amorphous oxide with a metal composition of In:Ga:Zn = 1:3:6, O atom (neighbours Ga at 1.87 Å (which has 3 O), Ga at 1.96 Å (5 O), Zn at 2.19 Å (4 O), In at 2.32 Å (6 O); 4.8 Å from the defect) at an O vacancy holding one H (charge 0; as H on metal; the missing O was bonded to 1 Ga and 3 Zn; nearest metals Ga at 1.8 Å, Zn at 1.9 Å, Zn at 2.2 Å, Zn at 2.7 Å and Zn at 3.3 Å) | r²SCAN (remark: a learned potential made the glass; this form is never the stable one in HSE06) | s contribution to the local spin moment in the PAW sphere: 0.005 electrons | p-orbital spin population in the atom's PAW sphere: 0.051 electrons
amorphous InGaZnO4 (cooled at 270 K/ps), Ga atom (neighbours O at 1.81, 1.85 and 1.92 Å; nearest metal Ga at 3.10 Å; 1.89 Å from the defect) with the most spin in its sphere at an O vacancy (charge +1; the missing O was bonded to 1 In, 1 Ga and 2 Zn; nearest metals Ga at 1.9 Å, In at 2.2 Å, Zn at 2.4 Å, Zn at 2.6 Å and Ga at 3.4 Å) | LAK on r2SCAN geometries (remark: a learned potential made the glass; this form is never the stable one in HSE06) | s contribution to the local spin moment in the PAW sphere: 0.109 electrons | p-orbital spin population in the atom's PAW sphere: 0.102 electrons | spin-up minus spin-down d occupation in the atom's PAW sphere: 0.004 electrons
gallium zinc oxide (amorphous, 1 Ga per 5 Zn), H atom (neighbours Ga at 1.70 Å (which has 3 O), Ga at 1.73 Å (3 O); nearest O at 2.65 and 2.68 Å) at an O vacancy holding one H (charge 0; as H on metal; the missing O was bonded to 2 Ga and 1 Zn; nearest metals Ga at 1.9 Å, Ga at 2.0 Å, Ga at 2.5 Å, Zn at 2.5 Å and Zn at 3.1 Å) | LAK on r2SCAN geometries (remark: a learned potential made the glass; this form is never the stable one in HSE06) | s contribution to the local spin moment in the PAW sphere: 0.006 electrons
amorphous oxide with a metal composition of In:Ga:Zn = 2:1:3, In atom (neighbours O at 2.07, 2.09, 2.16 and 2.51 Å; nearest metal Ga at 2.96 Å; 2.2 Å from the defect) at an O vacancy holding one H (charge 0; as H on metal; the missing O was bonded to 2 In, 1 Ga and 1 Zn; nearest metals Zn at 2.1 Å, In at 2.2 Å, In at 2.2 Å, Ga at 2.2 Å and Zn at 3.4 Å) | HSE06 on r2SCAN geometries (remark: a learned potential made the glass; this form is never the stable one in HSE06) | s contribution to the local spin moment in the PAW sphere: 0.053 electrons | p-orbital spin population in the atom's PAW sphere: 0.066 electrons | spin-up minus spin-down d occupation in the atom's PAW sphere: 0.011 electrons
amorphous oxide with a metal composition of In:Ga:Zn = 1:3:2, H atom (neighbours Zn at 1.71 Å (which has 4 O), Zn at 1.86 Å (3 O); nearest O at 2.41 and 2.43 Å) with the most spin in its sphere at interstitial H (charge 0; as H on metal; nearest metals Zn at 1.7 Å, Zn at 1.9 Å, Zn at 2.7 Å, In at 2.8 Å and Zn at 2.8 Å) | r²SCAN (remark: a learned potential made the glass; this form is never the stable one in HSE06) | s contribution to the local spin moment in the PAW sphere: 0.206 electrons
amorphous oxide with a metal composition of In:Ga:Zn = 3:1:1, In atom (neighbours O at 2.13, 2.16, 2.24, 2.26 and 2.28 Å; H at 1.84 Å; nearest metal Ga at 3.01 Å; 1.84 Å from the defect) at an O vacancy holding one H (charge 0; as H on metal; the missing O was bonded to 3 In; nearest metals In at 2.0 Å, In at 2.1 Å, In at 2.1 Å, Ga at 3.5 Å and In at 3.8 Å) | r²SCAN (remark: a learned potential made the glass; it may ionize in a larger cell; this form is never the stable one in HSE06) | s contribution to the local spin moment in the PAW sphere: 0.004 electrons | p-orbital spin population in the atom's PAW sphere: 0.006 electrons | spin-up minus spin-down d occupation in the atom's PAW sphere: 0.004 electrons
Ga2O3 (amorphous), O atom (neighbours Ga at 1.87 Å (which has 4 O), Ga at 1.94 Å (4 O), Ga at 2.22 Å (6 O); H at 1.86 Å; 1.86 Å from the defect) with the most spin in its sphere at interstitial H (charge 0; as H on metal; nearest metals Ga at 1.8 Å, Ga at 2.3 Å, Ga at 2.7 Å, Ga at 3.0 Å and Ga at 3.0 Å) | HSE06 on r2SCAN geometries (remark: a learned potential made the glass; this form is never the stable one in HSE06) | s contribution to the local spin moment in the PAW sphere: 0.013 electrons | p-orbital spin population in the atom's PAW sphere: 0.321 electrons
amorphous oxide with a metal composition of In:Ga:Zn = 1:4:1, Ga atom (neighbours O at 1.85, 1.88, 1.89 and 1.96 Å; nearest metal Ga at 2.93 Å; 5.03 Å from the defect) at an O vacancy holding two H (charge +1; as H2; the missing O was bonded to 3 Ga; nearest metals Ga at 1.9 Å, Ga at 2.4 Å, Ga at 2.8 Å, Ga at 3.0 Å and Ga at 3.2 Å) | HSE06 on r2SCAN geometries (remark: a learned potential made the glass; this form is never the stable one in HSE06) | s contribution to the local spin moment in the PAW sphere: 0.003 electrons | p-orbital spin population in the atom's PAW sphere: 0.002 electrons | spin-up minus spin-down d occupation in the atom's PAW sphere: 0.000 electrons
indium zinc oxide (amorphous, 1 In per 3 Zn), H atom (neighbours Zn at 1.63 Å (which has 3 O), Zn at 1.70 Å (3 O); nearest O at 2.42 and 2.44 Å) at interstitial H (charge 0; as H on metal; nearest metals Zn at 1.6 Å, Zn at 1.7 Å, Zn at 2.8 Å, In at 2.9 Å and Zn at 3.4 Å) | HSE06 on r2SCAN geometries (remark: a learned potential made the glass; the structure isn't a minimum in HSE06; this form is never the stable one in HSE06) | s contribution to the local spin moment in the PAW sphere: 0.112 electrons
gallium zinc oxide (amorphous, 1 Ga per 2 Zn), O atom (neighbours Zn at 1.95 Å (which has 4 O), Zn at 1.96 Å (4 O), Zn at 1.97 Å (5 O), Zn at 2.08 Å (5 O); 2.37 Å from the defect) at interstitial H (charge 0; as H on metal; nearest metals Zn at 1.9 Å, Zn at 1.9 Å, Zn at 2.8 Å, Ga at 2.9 Å and Ga at 3.4 Å) | LAK on r2SCAN geometries (remark: a learned potential made the glass; the structure isn't a minimum in HSE06; this form is never the stable one in HSE06) | s contribution to the local spin moment in the PAW sphere: 0.007 electrons | p-orbital spin population in the atom's PAW sphere: 0.169 electrons
indium zinc oxide (amorphous, 2 In per 1 Zn), In atom (neighbours O at 2.08, 2.18, 2.22, 2.26 and 2.28 Å; nearest metal In at 3.01 Å; 1.88 Å from the defect) at an O vacancy (charge +1; the missing O was bonded to 3 In; nearest metals In at 1.5 Å, In at 1.9 Å, In at 3.4 Å, Zn at 3.5 Å and In at 3.5 Å) | HSE06 on r2SCAN geometries (remark: a learned potential made the glass; it may ionize in a larger cell; this form is never the stable one in HSE06) | s contribution to the local spin moment in the PAW sphere: 0.035 electrons | p-orbital spin population in the atom's PAW sphere: 0.035 electrons | spin-up minus spin-down d occupation in the atom's PAW sphere: 0.012 electrons
gallium zinc oxide (amorphous, 5 Ga per 1 Zn), Ga atom (neighbours O at 1.80, 1.83 and 1.84 Å; nearest metal Ga at 2.59 Å; 1.89 Å from the defect) at an O vacancy holding one H (charge 0; as H on metal; the missing O was bonded to 3 Ga; nearest metals Ga at 1.9 Å, Ga at 1.9 Å, Ga at 2.0 Å, Ga at 3.6 Å and Zn at 3.7 Å) | LAK on r2SCAN geometries (remark: a learned potential made the glass; this form is never the stable one in HSE06) | s contribution to the local spin moment in the PAW sphere: 0.063 electrons | p-orbital spin population in the atom's PAW sphere: 0.077 electrons | spin-up minus spin-down d occupation in the atom's PAW sphere: 0.014 electrons
indium zinc oxide (amorphous, 1 In per 1 Zn), H atom (neighbours Zn at 1.66 Å (which has 4 O), In at 2.22 Å (5 O); nearest O at 2.16 and 2.45 Å) with the most spin in its sphere at interstitial H (charge 0; as H on metal; nearest metals Zn at 1.7 Å, In at 2.2 Å, Zn at 2.3 Å, In at 2.6 Å and Zn at 2.9 Å) | LAK on r2SCAN geometries (remark: a learned potential made the glass; the structure isn't a minimum in HSE06; this form is never the stable one in HSE06) | s contribution to the local spin moment in the PAW sphere: 0.170 electrons
gallium zinc oxide (amorphous, 1 Ga per 1 Zn), Zn atom (neighbours O at 1.93, 2.00 and 2.02 Å; H at 1.96 Å; nearest metal Ga at 2.92 Å; 1.96 Å from the defect) at an O vacancy holding one H (charge 0; as H on metal; the missing O was bonded to 2 Ga and 1 Zn; nearest metals Ga at 1.8 Å, Zn at 2.0 Å, Ga at 2.9 Å, Zn at 3.0 Å and Zn at 3.1 Å) | LAK on r2SCAN geometries (remark: a learned potential made the glass; this form is never the stable one in HSE06) | s contribution to the local spin moment in the PAW sphere: 0.018 electrons | p-orbital spin population in the atom's PAW sphere: 0.016 electrons | spin-up minus spin-down d occupation in the atom's PAW sphere: 0.021 electrons
amorphous In-Ga-Zn oxide (In:Ga:Zn = 2:1:2), Ga atom (neighbours O at 1.81, 1.81 and 1.89 Å; nearest metal Zn at 3.01 Å; 1.77 Å from the defect) with the most spin in its sphere at an O vacancy (charge +1; the missing O was bonded to 1 In, 1 Ga and 1 Zn; nearest metals Ga at 1.8 Å, Zn at 1.9 Å, In at 2.4 Å, Zn at 3.3 Å and Zn at 3.4 Å) | r²SCAN (remark: a learned potential made the glass; this form is never the stable one in HSE06) | s contribution to the local spin moment in the PAW sphere: 0.039 electrons | p-orbital spin population in the atom's PAW sphere: 0.067 electrons | spin-up minus spin-down d occupation in the atom's PAW sphere: 0.015 electrons
amorphous In-Ga-Zn oxide (In:Ga:Zn = 1:1:2), In atom (neighbours O at 2.13, 2.16, 2.18, 2.18 and 2.23 Å; nearest metal Zn at 2.92 Å; 2.5 Å from the defect) at an O vacancy (charge +1; the missing O was bonded to 2 In and 2 Zn; nearest metals In at 2.0 Å, Zn at 2.0 Å, In at 2.5 Å, Zn at 2.6 Å and Zn at 3.5 Å) | r²SCAN (remark: a learned potential made the glass; this form is never the stable one in HSE06) | s contribution to the local spin moment in the PAW sphere: -0.001 electrons | p-orbital spin population in the atom's PAW sphere: -0.001 electrons | spin-up minus spin-down d occupation in the atom's PAW sphere: 0.001 electrons
amorphous In-Ga-Zn oxide (In:Ga:Zn = 2:3:1), H atom (no metal; nearest O at 2.39 and 2.41 Å; H at 0.748 Å) at an O vacancy holding two H (charge +1; as H2; the missing O was bonded to 1 In, 2 Ga and 1 Zn; nearest metals Ga at 2.1 Å, Ga at 2.3 Å, In at 2.4 Å, Zn at 2.8 Å and Ga at 3.4 Å) | LAK on r2SCAN geometries (remark: a learned potential made the glass; this form is never the stable one in HSE06) | s contribution to the local spin moment in the PAW sphere: 0.004 electrons
amorphous In-Ga-Zn oxide (In:Ga:Zn = 1:2:1), Ga atom (neighbours O at 1.82, 1.88 and 1.92 Å; nearest metal Zn at 3.17 Å; 1.9 Å from the defect) with the most spin in its sphere at an O vacancy (charge +1; the missing O was bonded to 1 In, 1 Ga and 1 Zn; nearest metals Ga at 1.9 Å, Zn at 2.3 Å, In at 2.5 Å, Ga at 3.2 Å and Zn at 3.2 Å) | r²SCAN (remark: a learned potential made the glass; this form is never the stable one in HSE06) | s contribution to the local spin moment in the PAW sphere: 0.105 electrons | p-orbital spin population in the atom's PAW sphere: 0.085 electrons | spin-up minus spin-down d occupation in the atom's PAW sphere: 0.008 electrons
amorphous In-Ga-Zn oxide (In:Ga:Zn = 5:1:6), O atom (neighbours Zn at 2.00 Å (which has 3 O), In at 2.11 Å (5 O), Zn at 2.17 Å (5 O), In at 2.31 Å (6 O); 2.94 Å from the defect) at an O vacancy (charge +1; the missing O was bonded to 4 Zn; nearest metals Zn at 1.8 Å, Zn at 1.8 Å, Zn at 1.9 Å, Zn at 2.1 Å and Ga at 3.4 Å) | LAK on r2SCAN geometries (remark: a learned potential made the glass; it may ionize in a larger cell; this form is never the stable one in HSE06) | s contribution to the local spin moment in the PAW sphere: 0.004 electrons | p-orbital spin population in the atom's PAW sphere: 0.039 electrons